## ILaNa2O6 (space group R-3), biaxially strained by +2% in the (11-20) plane, cell otherwise fixed
hybrid DFT (HSE06) results
calculated Eg^dir: 4.312 eV

## Ru2VZr (space group P4/mmm)
DFT (LDA) results
D(E) averaged from about 0.2 eV below to about 0.2 eV above EF: 1.257 states/eV per atom
Fermi-surface average of vF: 2.162 10⁵ m/s